First-principles data

Task: estimate the HSE06 result for Mn(Ti) (12-fold site) in Ti6Ga2P (P-62m) (1 of 18 replaced).
Answer: DOS within ~0.4 eV of E_F 0.465 states/eV per atom

Q: What does GGA-PBEsol give for the (1 1 0) face of NaBaHgBi (F-43m) (film 5.7 angstroms in thickness)?
A: The E_vac − E_VBM is 3.14 eV.

Task: estimate the r²SCAN+rVV10 result for Ru(Ir) in Ir3In7 (Im-3m) (1 of 12 replaced).
Answer: calculated electronic gap between occupied and empty levels 0.000 eV

Task: estimate the HSE06 result for PtCu3 (I4/mmm).
Answer: DOS within ~0.4 eV of E_F 0.237 states/eV per atom

Q: What does r²SCAN give for the (1 1 0) face of Nb2CN (Cmc21) (film 4.1 angstroms in thickness)?
A: The nearest-neighbor distance averaged over all atoms is 2.085 Å, the slab thickness between the outermost nuclei is 2.974 Å and the shortest interatomic distance is 2.033 Å.

Task: estimate the TM result for the (11-20) surface of B2PSb (R3m) (8.6 Å film).
Answer: E_vac − E_VBM 5.00 eV

Q: What does PET-MAD-S 1.6 (machine-learned potential) give for Cu2CdSnS4 (C2)?
A: The cell volume per atom is 21.2 Å³/atom.

Q: What does r²SCAN give for the (1 1 0) face of Hf4Ru5Sn (P4/mmm) (film 9.1 angstroms in thickness)?
A: The nearest-neighbor distance averaged over all atoms is 2.696 Å, the slab thickness between the outermost nuclei is 7.539 Å and the shortest interatomic distance is 2.624 Å.

Task: estimate the GGA-PBEsol result for Ru(Fe) in ScFe4P2 (P42/mnm) (1 of 16 replaced).
Answer: DOS within ~0.4 eV of E_F 0.958 states/eV per atom, electron spin polarization in an energy window around E_F -5.68 %, total spin magnetic moment of the cell 10.14 Bohr magnetons and largest atomic spin magnetic moment 0.865 Bohr magnetons

Task: estimate the HISS result for ScGeSe (P4/nmm).
Answer: K_0 89 GPa

Task: estimate the HSE06 result for the (010) surface of Pd3CuGa2 (Ibam) (19.7 Å film) (remark: doubtful).
Answer: DOS within ~0.2 eV of E_F 0.263 states/eV per atom

Task: estimate the PET-OMat-S (machine-learned potential) result for neutral V(Sn) in PbSnS2 (R-3m) (32-site supercell, all Δμ = 0 relative to the elemental phases).
Answer: formation enthalpy 1.01 eV

Task: estimate the GGA-PBEsol result for the (1 1 0) face of Sr2AgGa (P4/mmm) (film 5.4 angstroms in thickness).
Answer: calculated VBM–CBM gap 0.00 eV

Task: estimate the r²SCAN result for ScInS2 (P63/mmc).
Answer: calculated VBM–CBM gap 0.67 eV

Task: estimate the r²SCAN result for EuH2 (Pnma) (remark: doubtful: it includes the strain energy of another functional's geometry).
Answer: ΔE_f -0.69 eV atom⁻¹

Task: estimate the AM05 result for neutral He(i) in LaSnBi2 (P4/mmm) (32-site supercell, all Δμ = 0 relative to the elemental phases) (remark: doubtful: it includes the strain energy of another functional's geometry).
Answer: formation enthalpy 1.39 eV